Calculated properties

formula; symmetry; theory; result
ordered Rb₀.₄Li₀.₆F; Ibam; hybrid DFT (HSE06); "calculated least direct gap 7.58 eV; calculated band gap with spin-orbit coupling 7.58 eV"
Tl2BaFe3F12; C2/m; hybrid DFT (HSE06); "calculated least direct gap 1.22 eV; calculated band gap with spin-orbit coupling 1.22 eV"
Rb2MnFeBr6; C2/m; hybrid DFT (HSE06); calculated least direct gap 3.42 eV
Cs2LiSrCl5; Cmc21; hybrid DFT (HSE06); "calculated least direct gap 6.36 eV; calculated band gap with spin-orbit coupling 6.33 eV"